Calculated properties

Within RPBE//rev-vdW-DF2, Al(dmap)Cl adsorbed on Al-terminated Ni2Al3(10-11) (dmap: 1-dimethylamino-2-propoxide) (remark: the same calculation in rev-vdW-DF2 missed its lab check) is found to have an E_f relative to solid Al and gas-phase CH4, H2O, NH3, HCl and H2 molecules of 2.65 eV.
Within a mean-field microkinetic model on r2SCAN+rVV10//rev-vdW-DF2 (worse than guessing on published processes), ruthenium thermal ALD on a Ru(10-11) substrate with [Ru(C6H6)(chd)] as precursor and O2 and H2 as first and second co-reactants (doses: 10 Pa for 2 s then 100 Pa for 10 s then 100 Pa for 10 s, with 5 s purges, chd: 1,3-cyclohexadiene) (remark: this model missed its lab check; the model has no sink for the precursor's carbon, so any that stays limits growth; saturation is unsure, as dense layers rebuild the surface; no growth of Ru; that may be false, as this functional puts deposition too far uphill; a gap in growth may be false, as a full layer can jam in the model) is found to have a net Ru loading per cycle at T = 300 °C of 0.034 atoms/nm².
Within PBEsol, rock-salt MgO with 1 Sc for Mg and 1 N for O in 16 formula units (lowest arrangement found, stress-free, space group I4mm, pseudocubic axes a ≤ b ≤ c) (remark: not checked against measurements) is found to have an a of 4.238 angstrom, a lattice parameter b of 4.238 angstrom, a lattice parameter c of 4.241 angstrom and a cell volume per formula unit of 19.04 Å^3.
A surface Mg atom (bonded to 5 O, and to O of the adsorbate; 0.1 Å above the adsorbate-free surface's top heavy atom; one of 2 alike) beside reacted hexafluoroacetylacetone (enol) (split into C5HF6O2 (on Mg) and H (on O)) on clean (100) surface of MgO (coverage 0.71 per nm²) was studied in HSE06 ΔSCF on r2SCAN+rVV10 geometries (remark: its lab check passed, but had no case like this; its calibration, in a metal, may not carry over; other products may be lower), where its E_B(Mg 2p3/2) (adsorbate-free surface E_vac = 0, calibrated to one experimental line) equals 54.07 eV.
GaN:Ca,Hf (16.7 and 16.7 cat%, respectively), layered hexagonal structure with the layers fixed flat (clamped to the wurtzite phase's (0001) plane at +2% biaxial strain, one quasi-random Ga32Ca8Hf8N48 cell) was studied in LDA (remark: not checked against measurements), where its lattice constant a equals 3.384 angstrom and its lattice constant c equals 4.756 angstrom.
Within binary-encounter-Bethe (BEB) theory on G0W0 levels//ωB97X-D3(BJ), gaseous B(OMe)3 (name: trimethoxyborane) (remark: not checked against measurements) is found to have a ⟨σ_ion v⟩ for Maxwellian electrons at kT_e = 2 eV of 1.9e-16 m³/s, a ⟨σ_ion v⟩ for Maxwellian electrons at kT_e = 3 eV of 2e-15 m³/s, a ⟨σ_ion v⟩ for Maxwellian electrons at kT_e = 5 eV of 1.6e-14 m³/s and a ⟨σ_ion v⟩ for Maxwellian electrons at kT_e = 10 eV of 9.3e-14 m³/s.
Within HSE06 (partly with r2SCAN force constants) + T-matrix and Boltzmann transport, a Fe interstitial defect (Fe_i) in α-aluminum(III) oxide (neutral, 2 unpaired electrons, 1e20 defects/cm³) (remark: the same calculation in r2SCAN missed its lab check; leaves out scattering by the defect's spin or reorientation; may not be converged in the phonon mesh) is found to have an in-plane (⊥ c) lattice thermal conductivity at 300 K of 24.7 W m⁻¹ K⁻¹ and a phonon thermal conductivity parallel to the c-axis at T = 300 K of 27.0 W m⁻¹ K⁻¹.
Within r2SCAN-D4//ωB97X-D3(BJ), the gas-phase ion-pair formation e⁻ + TaO(OH)(OtBu)2 → TaO(OtBu)2⁺ + OH⁻ + e⁻ (remark: not checked against measurements) is found to have a thermodynamic threshold energy at 0 K of 10.64 eV.
the reaction Ta(NH3)Br5* → TaBr5* + NH3* on N-terminated ε-TaN(10-11) was studied in harmonic transition-state theory on RPBE//rev-vdW-DF2 (remark: the path may rise further; only an estimate, as no saddle converged; a reactant or product has no intact minimum; further bonds break past the saddle), where its log₁₀ of the forward rate constant k_f (s⁻¹) at 200 °C equals 13.0, its log₁₀ of the forward rate constant k_f (s⁻¹) at 300 °C equals 13.1 and its log₁₀ of the forward rate constant k_f (s⁻¹) at 400 °C equals 13.1.
atomic B adsorbed on Rh(100) was studied in RPBE//rev-vdW-DF2 (remark: the same calculation in rev-vdW-DF2 missed its lab check), where its E_f (vs. BH3(g), H2(g)) equals -2.02 eV.
Within r2SCAN molecular dynamics, the recoil ejection of SiBr from the surface of Br-substituted H:Si(100)-(2×1) (0.8 Br/nm² replacing H, originally one H per dimer atom) (kick along the outward normal to the group SiBr as a whole, which has 3 Si-Si bonds to the surface and whose Si lies 2.08 Å below the highest atom, 1.18 nm² cell at 0 K, one trajectory after a recoil of 19.06 eV) is found to have a ΔE_pot(t = 72.03 fs) of 8.36 eV, a ΔE_pot(t = 85.81 fs) of 9.36 eV and a ΔE_pot(t = 98.13 fs) of 9.86 eV.
Within r2SCAN+rVV10, the band of the Si-O stretch of OH bonded to Si (mixed with the bend of OH bonded to Si; motion of the slab's own bonds; the higher in wavenumber of 2 such; one mode per cell) at the reacting site before the step O-H* + SiMe2(NMe2)2 → O-SiMe(NMe2)2* + CH4 on amorphous SiO2 slab bearing 4.1 OH per square nanometer of surface (1.5 nm² cell) (remark: such values missed their lab check in r2SCAN+rVV10; one small patch, and a learned potential made the glass) is found to have a band position (harmonic approximation) of 1063 cm-1.
The Ta-N pair (Ta_Hf–N_O) in ordered Hf0.5Zr0.5O2 in Pc, #7 (polar orthorhombic phase, Hf and Zr in alternate (001) planes, charge +2, on the O site with 2 Hf at 2.04 to 2.13 Å and 1 Zr at 2.17 Å, atom: N with 1 O at 1.55 Å, 1 Ta at 2.13 Å, 1 Hf at 2.18 Å and 1 Zr at 2.33 Å, part of the defect) was studied in r2SCAN ΔSCF (remark: such values missed their lab check), where its N 1s XPS chemical shift vs. N on the O site (q = -1) equals 3.16 eV, its initial-state contribution to the N 1s core-level shift relative to substitutional N on the O site in charge state -1 equals 2.91 eV and its final-state relaxation contribution to the N 1s BE shift (reference: N on the O sublattice at charge -1) equals 0.25 eV.
the reaction Ru(acac)2(CO)2* → Ru(acac)(CO)2* + acac* on Al-terminated RuAl(100) precovered with 2.5 CH3 per nm² (1.61 nm² cell, acac: acetylacetonate) was studied in r2SCAN+rVV10//rev-vdW-DF2 (remark: the same calculation in rev-vdW-DF2 missed its lab check on clean surfaces' barriers), where its transition-state energy relative to the adsorbed reactant equals 0.88 eV.
An O atom (neighbours Ga at 1.85 Å (which has 4 O), Ga at 1.90 Å (5 O), Ga at 2.05 Å (5 O)) in amorphous indium gallium zinc oxide with an atomic ratio of In:Ga:Zn = 1:2:1 (defect-free, quenched sample 8, 1 eV broadening, energy scale calibrated to ZnO's measured peak) was studied in LAK with a full core hole on r2SCAN geometries (remark: such values missed their lab check; a learned potential made the glass), where its O K-edge XANES onset energy at σ = 0.25 Mb equals 532.26 eV, its centroid energy of the O K-edge absorption spectrum between 528 and 548 eV equals 538.65 eV, its energy of the 1st of 3 peaks in the oxygen K-edge X-ray absorption spectrum equals 535.1 eV, its absorption peak position E_peak at the O K edge (peak 2 of 3) equals 538.9 eV and its O K-edge XAS peak energy E_peak (3rd of 3) equals 542.7 eV.
Within PBEsol, the band of the bend of OH bonded to two Hf (the 3rd highest in wavenumber of 4 such; one mode per cell) at the reacting site after the step O-H* + Si(nPr)Cl3 → O-Si(nPr)Cl2* + HCl on hydroxylated monoclinic HfO2(-111) with terminal and bridging OH densities of 2.3 and 2.3 nm⁻² respectively (1.3 nm² cell) (remark: not checked against measurements; the product may have lower forms; rough, from few k-points) is found to have an infrared intensity per cell, sum of the two in-plane polarizations of 210 km/mol.
B trapped at a vacancy of Si in Ni2Si in Pnma was studied in RPBE on rescaled r2SCAN geometries (remark: not checked against measurements), where its log₁₀ c_v for 50% B trapping at 100 °C (c_v in vacancies per host atom) equals -35.8, its log₁₀ c_v for 50% B trapping at 400 °C (c_v in vacancies per host atom) equals -20.1 and its log₁₀ c_v for 50% B trapping at 800 °C (c_v in vacancies per host atom) equals -12.9.
Re on the Si site (Re_Si) in 4H-carborundum (4H polytype, charge +1, spin 1, on the quasi-cubic site of Si, about C3v symmetry, nucleus: C with 4 Si at 1.88 Å, 4.82 Å from the atom with the most spin, mean of 3 alike) was studied in HSE06, where its smallest-magnitude principal value of the ¹³C hyperfine tensor equals 1.07 MHz, its ¹³C hyperfine principal value A_2 (intermediate in magnitude) equals 1.08 MHz, its ¹³C hyperfine principal value A_zz (largest in magnitude) equals 2.28 MHz and its core-polarization contribution to the ¹³C isotropic hyperfine coupling constant equals -0.23 MHz.
interstitial oxygen just below the tungsten (110) surface (the most weakly bound atom of an adsorbed layer of 5.3 O atoms/nm² (3 per cell), with the others left on the surface, most stable site up to 2.15 Å deep) was studied in RPBE on rescaled rev-vdW-DF2 geometries (remark: the same calculation in rev-vdW-DF2 missed its lab check on pure metals; metastable, as a structure with another adatom moved lies lower), where its ΔE relative to on-surface O equals 4.26 eV.
a bilayer of α-In2Se3-type Al2Se3 (fourfold side down) on α-In2Se3-type Al2Se3 (fourfold side up) midway between AcBbA BaAcB and AcBbA CbBaC stacking (sites lettered from the bottom, anions in capitals) was studied in HSE06-D3(BJ) on r2SCAN+rVV10 geometries (remark: not checked against measurements; sensitive to the layer spacing, which this method didn't relax), where its energy relative to AcBbA BaAcB stacking equals 21.21 meV per unit cell.
Within rev-vdW-DF2, an ordered monolayer of the thiol C12H23F3S (R-SH → RS* + H*, R = 12,12,12-trifluorododecyl, H* on a surface anion) on uncoated wurtzite-phase ZnO (10-10) (2.39 molecules per nm², 2 per cell) is found to have a number of gauche defects in the chains of 0 per cell, an average number of bonds formed with the substrate of 2 per molecule and an average S–Zn bond length (molecule–surface) of 2.41 angstrom.
Within r²SCAN, an O vacancy with 2 N in place of 2 O beside it near the interface of orthorhombic Hf0.5Zr0.5O2(100) on amorphous Al2O3 (0.7 Å into the amorphous Al2O3 from interface 1) (remark: one site in one model; shallow levels aren't counted) is found to have a q_stable at E_F = E_VBM of orthorhombic Hf0.5Zr0.5O2 of 2 e and a stable charge state with the Fermi level at the CBM of orthorhombic Hf0.5Zr0.5O2 of 0.00 e.
Within PBEsol on rescaled r2SCAN geometries, the V_Ta–Cl complex in tantalum diboride in P6/mmm, #191 (Cl next to 10 B and 2 Ta) (remark: not checked against measurements; the real crystal is probably full of vacancies, unlike this ideal one; the small cell strains the interstitial, raising its energy) is found to have a binding energy of interstitial chlorine to the vacancy excluding ZPE (positive for attraction) of 4.92 eV and a vacancy trap binding energy for the chlorine interstitial (attraction positive, r2SCAN ZPVE included) of 4.96 eV.
Within RPBE on rescaled rev-vdW-DF2 geometries, near-surface P diffusion into the Si-terminated IrSi(011) slab (axes b < a < c, 1.3 P atoms/nm², from its most stable site on the surface to that up to 2.15 Å deep) (remark: not checked against measurements; a lower route may have been missed; the saddle leads to a state with a displaced host atom) is found to have an overall energy barrier without zero-point correction of 2.26 eV.
A Zn atom (neighbours O at 1.89 and 1.92 Å; nearest metal Zn at 2.45 Å; 2.24 Å from the defect) with the most spin in its sphere at an O vacancy holding one H (charge 0; as H on metal; the missing O was bonded to 1 In and 2 Zn; nearest metals Zn at 1.5 Å, Zn at 2.2 Å, In at 2.3 Å, Ga at 3.0 Å and Zn at 3.4 Å) in a-InGaZnO4 at a low density of 5.53 g/cm³ was studied in LAK on r2SCAN geometries (remark: not checked against measurements; a learned potential made the glass; it may ionize in a larger cell; the isotropic part lacks core polarization; this form is never the stable one in HSE06), where its ⁶⁷Zn isotropic hf coupling equals 447 MHz, its ⁶⁷Zn HFC tensor principal value of least magnitude equals 434 MHz, its zinc-67 principal hyperfine parameter A of intermediate magnitude equals 438 MHz and its ⁶⁷Zn hyperfine principal value (largest in magnitude) equals 468 MHz.
H on the As site (H_As) in ordered AlSb0.125As0.875 in F-43m, #216 (an ordered alloy, on the 24g site with 4 Al neighbours at a mean 2.47 Å) was studied in HSE06, where its max. stable charge state q equals 2 e.
Within HSE06 ΔSCF on r2SCAN geometries, S on P's site next to interstitial H in zinc-blende GaP in F-43m (charge 0, atom: S with 3 Ga at 2.37 Å, part of the defect) (remark: such values missed their lab check, which had only other elements; one k-point can split like atoms by about 0.3 eV) is found to have a S 2p XPS chemical shift vs. S on the P site (q = +1) of -0.80 eV.
tetragonal molybdenum monoboride (averaged over orientations, single crystal with fully diffuse surfaces) was studied in r2SCAN + a Boltzmann size-effect model (remark: not checked against measurements; its bulk resistivity comes from a calculation that missed its lab check), where its line resistivity at 295 K (5 nm CD, aspect ratio 1) equals 34.6 μΩ-cm, its line resistivity at 295 K (10 nm CD, aspect ratio 1) equals 23.8 μΩ-cm, its line resistivity at 295 K (20 nm CD, aspect ratio 1) equals 18.4 μΩ-cm and its line resistivity at 295 K (50 nm CD, aspect ratio 1) equals 15.3 μΩ-cm.
The ligand transfer F* + ZrCl4 → Cl* + ZrFCl3, which hands Cl to a top Li atom (originally bonded to 5 F) on (100) surface of LiF (1.18 nm² cell) was studied in rev-vdW-DF2//r2SCAN+rVV10 (remark: r2SCAN+rVV10 missed its lab check on barriers; no saddle was found), where its activation barrier relative to the adsorbed state equals 0.92 eV.
Within PBEsol ΔSCF on HSE06 geometries, a Si atom (bonded to 4 O at 1.62 to 1.64 Å; 2.8 Å from the defect's centre; 3.7 Å into the amorphous SiO2 from the other interface) at an O vacancy (charge +2; 5.1 Å into the amorphous SiO2 from the interface) in a stack of SiO2 on Si3N4 (remark: atoms' shifts narrowly missed their lab check; one small model of the interface; the frozen core made Si's shifts 12% too large in test molecules; includes this model's interface dipole) is found to have a Si 2p core-level shift with respect to the mean binding energy in the interior of a-Si3N4 without the defect of 2.73 eV, a Si 2p core-level shift in the initial-state approximation, relative to the average for atoms inside the amorphous Si3N4 in the absence of the defect of 1.78 eV and a final-state shift ΔE_FS(Si 2p) vs. the mean line inside a-Si3N4 without the defect of 0.95 eV.
Within rev-vdW-DF2, Hf(CH2)(CH3) on Si-terminated HfSi(210) (b < c < a setting) is found to have a Bader charge on the adsorbate (net) of -0.18 e, a work-function difference between the surface with and without the adsorbate, one adsorbate per 1.07 nm² of -0.78 eV and an ω_max of the adsorbate (harmonic) of 2946 cm-1.
Within r2SCAN+rVV10, the reaction H2O(g) → O(surface) + H2(g) on initially bare InP(110), after adsorbing 4.1 O per nm² (1.47 nm² cell) (remark: this method missed its lab check on metals; a rebuilt layer, which a real surface needn't reach) is found to have a mean ΔE_rxn from zero up to this coverage of -0.59 eV.